formula; symmetry; system; method; remark; result
interstitial H in non-crystalline In-Hf oxide of metal ratio In:Hf = 5:1; -; Fermi level at the conduction band minimum, against ½H2; HSE06 (relaxed in HSE06); "a learned potential made the glass; not checked against measurements"; "standard deviation over samples of the formation energy at the most stable site (charge +1) 0.16 eV; standard deviation over samples of the formation energy at the most stable site (charge -1, counting only the hydride at -1) 0.14 eV"
HfZrO₄; Pc, #7; oxygen-site fluorine paired with zirconium-site yttrium, polar orthorhombic phase, Hf and Zr in alternate (001) planes, charge -1, spin 1/2, on the O site with 1 Hf and 2 Zr at a mean 2.11 Å, about C1 symmetry, nucleus: Y with 7 O at 2.14 to 3.05 Å and 1 F at 2.34 Å, part of the defect, 4.01 Å from the atom with the most spin; r2SCAN on HSE06 geometries; "hardly checked against measurements for such a metal; this charge is never the stable one; the isotropic part lacks core polarization"; "isotropic ⁸⁹Y hyperfine coupling a 0.12 MHz; axial ⁸⁹Y hyperfine coupling b (A∥ = a + 2b) -0.04 MHz"
BN; -; recoiling B atom, hexagonal BN structure, bonded to 3 N, 192-atom cell at 0 K, at r2SCAN+rVV10's lattice, kicked along [-1 0.31 0.69 0.57], 47° from pointing at a bonded neighbour, on a line that passes 0.8 Å from the N atom 4.0 Å ahead; r2SCAN molecular dynamics; -; "farthest excursion of the struck atom (after a recoil of 27.1 eV) 2.99 Å; farthest excursion of the struck atom (after a recoil of 29.7 eV) 3.06 Å; farthest excursion of the struck atom (after a recoil of 35.7 eV) 3.19 Å; farthest excursion of the struck atom (after a recoil of 39.1 eV) 3.38 Å; farthest excursion of the struck atom (after a recoil of 42.8 eV) 4.58 Å"
MoS2; -; recoiling S atom, 2H polytype, bonded to 3 Mo, 150-atom cell at 0 K, at r2SCAN+rVV10's lattice, kicked about 3° off the line of one of its bonds, away from that neighbour, 98° from pointing at a bonded neighbour, 133° from the c axis, on a line that passes 0.2 Å from the S atom 4.8 Å ahead, one trajectory after a recoil of 9.09 eV; r2SCAN molecular dynamics; -; "number of vacant Mo sites left 0.00; number of vacant S sites left 1; number of atoms left out of place (interstitial, shifted or on another element's site) 1; number of atoms that took a like atom's site 0.00; final distance of the struck atom from its site 4.2 Å"
initially bare Nb(110), after adsorbing 9.8 Br per nm²; -; removal of one surface atom as Nb(g), 0.92 nm² cell; r2SCAN+rVV10; "not checked against measurements; an upper bound"; removal energy (at the easiest site found, with any ligands taken from the surface) 6.45 eV
short-circuited TiN(111)/Pca2_1-Hf₀.₅Zr₀.₅O₂(001)/TiN(111) heterostructure with each electrode terminated by its Ti plane; -; 8 cation planes thick, ordered alloy, rock-salt TiN strained to fit the film, abrupt single-domain model, polarization counted from cubic fluorite, with Al in place of the metal of the electrode's first plane at its top interface, polarized away from the top interface; TASK on r2SCAN+rVV10 geometries; "not checked against measurements; the film became distorted at an interface"; out-of-plane electric field in the film (negative if it opposes the polarization) -3.4 MV/cm
amorphous ternary oxide containing indium and gallium in a mole ratio of 1 to 1; -; "In atom (bonded to 6 O; 3.66 Å from the defect) at an O vacancy holding two H (charge 0; as two H on metals; the missing O was bonded to 3 In and 1 Ga; nearest metals In at 1.9 Å, In at 2.1 Å, Ga at 2.4 Å, In at 2.5 Å and In at 3.9 Å)"; r²SCAN; "such values missed their lab check, which had only other elements; a learned potential made the glass"; "quadrupole coupling C_Q of ¹¹⁵In -81 MHz; field-gradient asymmetry η 0.64"
Si; -; sulfur on a lattice site paired with sulfur on a lattice site, net spin 0 μB at charge +2 and 1 μB at charge +1; DD-r2SCAN; -; "transition level above valence band (+2/+1) 0.72 eV; transition level below conduction band (+2/+1) 0.43 eV"